Simulation summary

vacuum-separated ZrO2 (110) slab containing 5 cation planes and constructed from the non-centrosymmetric orthorhombic structure (space group Pca2_1), polar axis along c, clean surfaces
functional: r²SCAN on r²SCAN+rVV10 geometries
remark: not checked against measurements
surface energy γ (mean of both faces): 1.74 J/m2
E − E(bulk monoclinic P21/c): 858.4 meV per cation
parent-crystal ΔE vs. bulk monoclinic (P21/c): 50.0 meV per cation
absolute electrostatic potential energy difference between the vacuum regions on either side of the slab: 0.13 eV

a free-standing (100) film of 8 cation layers cut from polar orthorhombic (Pca21) HfO2, polar axis c, with 2 × (O replaced by 2 F) on each face per 25 Å² cell
functional: r²SCAN+rVV10
remark: not checked against measurements
surface energy γ (mean of both faces, relative to the crystal and free HF and H2O at 0 K): -1.08 J/m2
energy with respect to the bulk monoclinic (P21/c) phase and isolated HF and H2O molecules at 0 K: -168.2 meV per cation
parent-crystal ΔE vs. bulk monoclinic (P21/c): 44.8 meV per cation
ΔE_rxn per O exchanged for 2 F (clean-slab reference, HF consumed, H2O formed, negative if favored): -2.424 eV
absolute electrostatic potential energy difference between the vacuum regions on either side of the slab: 0.00 eV
ionization energy shift with respect to the bare film (referenced to the bulk band edge, average of both faces): 1.42 eV

isolated slab with 5 metal-atom layers built from bulk P21/c Hf0.5Zr0.5O2 in the (-111) orientation, Hf planes alternating with Zr planes, HF coverage: 1 per 44 Å² cell on each face
functional: r²SCAN on r²SCAN+rVV10 geometries
remark: not checked against measurements
surface energy γ (mean of both faces, relative to the crystal and free HF at 0 K): 0.46 J/m2
ΔE vs. bulk m-phase (P21/c) and free HF at 0 K: 126.6 meV per cation
average adsorption energy E_ads per HF molecule, referenced to the clean slab (negative if favourable): -2.017 eV